DFT results

Q: What does PBE+D3(BJ) give for Mo2VReS8 (space group P-6m2) ((0001)-plane biaxial strain: -1%)?
A: The magnetic moment is 0.05 Bohr magnetons per atom.

Task: estimate the PBE result for RbMnTe2 (space group I-4m2) ((100)-plane biaxial strain: +2%).
Answer: magnetic moment 1.00 Bohr magnetons per atom

Task: estimate the r2SCAN result for Ru3Co5Si8 (space group Cm).
Answer: magnetic moment 0.10 Bohr magnetons per atom

Task: estimate the PBE result for YCo4Ge6 (space group I-42m).
Answer: magnetic moment 0.00 Bohr magnetons per atom

Task: estimate the r2SCAN result for AgGeVO5 (space group C2/c).
Answer: magnetic moment 0.00 Bohr magnetons per atom

Q: What does LDA give for ZrVS2Se2 (space group Pm)?
A: The magnetic moment is 0.13 Bohr magnetons per atom.

Q: What does PBEsol give for manganese germanium nitride (space group P3m1) ((0001)-plane biaxial strain: +1%) (remark: not the ground state)?
A: The magnetic moment is 0.62 Bohr magnetons per atom.

Task: estimate the PBEsol result for HfVO4 (space group Pc) (-3% biaxial strain in the (001) plane).
Answer: magnetic moment 0.17 Bohr magnetons per atom

Task: estimate the r2SCAN+rVV10 result for Li2CrSe2 (space group P-4m2).
Answer: magnetic moment 0.80 Bohr magnetons per atom

Q: What does r2SCAN+D3(BJ)-ATM give for VW2NbS8 (space group Pmm2) ((010)-plane biaxial strain: -0.8%)?
A: The magnetic moment is 0.15 Bohr magnetons per atom.

Q: What does r2SCAN+D3(BJ) give for Ca2OsGaO6 (space group Fm-3m) (remark: not the ground state)?
A: The magnetic moment is 0.30 Bohr magnetons per atom.

Q: What does PBE give for Fe4Co3Ni (space group P4/mmm)?
A: The magnetic moment is 2.16 Bohr magnetons per atom.

Q: What does HSEsol give for CdMnTe2 (space group Cm) (+0.75% shear strain between [100] and [010])?
A: The magnetic moment is 0.00 Bohr magnetons per atom.

Q: What does LDA give for Cr2PBr2I (space group Pmm2)?
A: The magnetic moment is 1.00 Bohr magnetons per atom.

Q: What does r2SCAN give for CuNiF3 (space group R-3c)?
A: The magnetic moment is 0.00 Bohr magnetons per atom.

Task: estimate the LDA result for cubic calcium ruthenium trioxide.
Answer: magnetic moment 0.24 Bohr magnetons per atom